WC gives InCuSnBi (P3m1) a calculated band gap of 0.00 eV.
GGA-PBE predicts that TiSiC2 (P3m1) has a volume of 11.8 Å³/atom.
r²SCAN predicts that an atomically thin sheet of MoSeTe (remark: doubtful) has an ionization energy of 4.92 eV.
r²SCAN gives WNb (Cmmm) a volume of 16.8 Å³/atom.